Calculated properties

spinel zinc gallate by QSGW → calculated band-gap energy 6.3 eV
Al$_{4}$V$_{11}$ (space group P4$_{2}$/mnm, no. 136) by r2SCAN → V/N 14 Å3/atom
Li8BiMg48Sc7O64 (space group I4/mmm) by r2SCAN → V/N 9 Å3/atom
CuSbAs$_{2}$ (space group I$\bar{4}$2d, no. 122) by r2SCAN → volumetric mass density 5.76 g/cm^3, energy relative to competing phases 49 meV/atom, atomization energy per atom 3.00 eV atom⁻¹, Fermi-level density of states 0.09 per eV per atom
iron trigallide (FeGa$_{3}$) (space group P4$_{2}$/mnm, no. 136) by r2SCAN → Wulff shape elongation 1, flatness of the equilibrium crystal shape 1.03, Wulff-shape surface energy Σγ_hkl A$_{hkl}$/ΣA_hkl 1.474 J m-2, 5 nm particle formation energy 0.080 eV atom⁻¹, sphericity of the equilibrium crystal shape 0.94
(010) FeSr$_{4}$O$_{6}$ surface (space group C2/c, no. 15) by r2SCAN → ionization energy 2.7 eV
(103) Sc$_{11}$Ge$_{10}$ surface (space group I4/mmm, no. 139) by r2SCAN → work function Φ 3.2 eV
PtBaSi$_{3}$ (space group I4mm, no. 107) by r2SCAN → net spin moment 0.0 μB/atom
T2-Al$_{2}$MgC$_{2}$ by an optimally tuned hybrid (PBE-based) → calculated smallest vertical gap minus fundamental gap at the optimally tuned hybrid level 1.32 eV, tuned short-range Fock exchange fraction α 19.8 %, position variance ⟨r²⟩ − ⟨r⟩² of the tuning Wannier function 2.31 Å²
Zn$_{3}$Pd (space group I4/mmm, no. 139) by r2SCAN → bulk modulus 132 GPa
Al$_{2}$InSb$_{3}$ (space group Cc, no. 9) by r2SCAN+rVV10 → volumetric mass density 4.80 g/cm^3, energy relative to competing phases 1 meV/atom, atomization energy per atom 3.31 eV atom⁻¹
potassium hexaboride (KB$_{6}$) (space group Pm$\bar{3}$m, no. 221), (111) surface plane by r2SCAN → E$_{surf}$ 1.5 J m-2
CsCeS2 (space group R-3m) by r2SCAN → bulk modulus 39 GPa
brownmillerite barium indate, arsenic dopant on an indium site by the study of a defect in HSE06 (with r2SCAN's lattice and size correction) → donor level below the CBM (HSE06) 0.35 eV, deepest defect level from the nearest band edge (HSE06) 0.35 eV
GaFeMn$_{4}$ (space group Cmmm, no. 65) by r2SCAN → volumetric mass density 7.00 g/cm^3, energy relative to competing phases 36 meV/atom, atomization energy per atom 3.48 eV atom⁻¹, Fermi-level density of states 0.73 per eV per atom
W$_{5}$N$_{6}$ (space group P6$_{3}$/mcm, no. 193) by r2SCAN+rVV10 → volumetric mass density 14.50 g/cm^3, energy relative to competing phases -3 meV/atom, atomization energy per atom 7.01 eV atom⁻¹, Fermi-level density of states 0.07 per eV per atom
(11$\bar{2}$0) GaZnSbTe surface (space group R3m, no. 160) by r2SCAN+rVV10 → ionization energy 5.0 eV
Cu$_{2}$Pt$_{3}$Sr (space group P6/mmm, no. 191) by r2SCAN → net spin moment 0.0 μB/atom
FeY$_{6}$Sb$_{2}$ (space group P$\bar{6}$2m, no. 189) by r2SCAN+rVV10 → formation enthalpy -0.6 eV atom⁻¹
Ga$_{2}$MgTe$_{4}$ (space group I$\bar{4}$, no. 82) by r2SCAN+rVV10 → formation enthalpy -0.6 eV atom⁻¹
Hf2Cr2C3 (space group C2/m), (001) surface by r2SCAN+rVV10 → work function Φ 4.0 eV
alpha-zirconium tungstate, rhodium dopant on a zirconium site by the study of a defect in HSE06 (with r2SCAN's lattice and size correction) → donor level below the CBM (HSE06) 4.28 eV, HSE06 defect acceptor level above the VBM 1.75 eV, deepest defect level from the nearest band edge (HSE06) 1.75 eV
(001) CuCsO surface (space group I4/mmm, no. 139) by r2SCAN → E$_{surf}$ 0.3 J m-2
Zn$_{2}$GeS$_{4}$ (space group I$\bar{4}$2m, no. 121) by r2SCAN → minimum site-exchange energy of two unlike atoms 1.62 eV
SnMgF$_{4}$ (space group C2, no. 5) by HSE06+D3 → calculated smallest direct band-gap energy E$_{g}$,dir 4.56 eV, calculated electronic band gap E$_{g}$ with SOC included 4.49 eV, volumetric mass density 4.36 g/cm^3, energy relative to competing phases 46 meV/atom
Pd$_{4}$HoCa$_{3}$ (space group P4/mmm, no. 123) by r2SCAN → V/N 21 Å3/atom
Sn$_{8}$AuPb$_{7}$Te$_{16}$ (space group Cm, no. 8), spin-restricted by HSEsol → formation enthalpy -0.3 eV atom⁻¹
Al$_{2}$GaInO$_{6}$ (space group C2/c, no. 15) by r2SCAN → volumetric mass density 4.79 g/cm^3, energy relative to competing phases 104 meV/atom, atomization energy per atom 5.48 eV atom⁻¹
hafnium germanate (HfGeO$_{4}$) (space group I4$_{1}$/a, no. 88) by HSE06 → calculated smallest direct band-gap energy E$_{g}$,dir 6.40 eV, volumetric mass density 8.46 g/cm^3, energy relative to competing phases -17 meV/atom
Zn2ScSbO6 (space group R3) by HSE06 → V/N 11 Å3/atom
ordered Zr$_{0.5}$Ti$_{0.5}$W$_{2}$ (space group F$\bar{4}$3m, no. 216) by RPBE (remark: −0.25 eV on another face) → ΔE_C (RPBE) -0.05 eV
magnesium chromate (MgCrO$_{4}$) (space group C2/m, no. 12) by r2SCAN → calculated band-gap energy 2.6 eV